Simulation summary

crystal	symmetry	case	theory	remark	overall ΔE per removed atom [eV]
ZnF2(110) + 1 ZnF2 unit	-	reaction Zn* + 2 F* + HCOOH(g) → ZnF(HCOO)(g) + HF(g) at the added Zn atom (originally bonded to 5 F), in-plane supercell area: 1.65 nm2	RPBE//r²SCAN+rVV10	r2SCAN+rVV10 missed its lab check on which materials etch	0.71
bulk SnF4 crystal	I4/mmm	etch reaction SnF4(s) + CO(g) → SnF4(CO)(g)	ωB97M-V//r²SCAN+rVV10	only r2SCAN+rVV10 has a lab check's verdict	1.69